Simulation summary

formula & symmetry & functional & result \\
\hline
La-Au-Zn-Sn compound La2Au4ZnSn & P-3m1 & r²SCAN & mean atomic volume 23 Å³ per atom \\
Cs2CoSe2 & Ibam & r2SCAN+rVV10 & c-axis hole effective mass 1.7 mₑ; effective mass of holes in the b direction 12 mₑ; m*h,a 20 mₑ \\
Ba3RhO6 (barium rhodium oxide) & C2/m & r²SCAN & convex hull distance ΔE_hull 43 meV/atom; cohesive energy 4.96 eV per atom; ρ_calc 6.08 g cm⁻³ \\
Tl2PuCl6 (thallium plutonium chloride) & C2/m & r2SCAN+U & ΔHf -1.7 eV per atom \\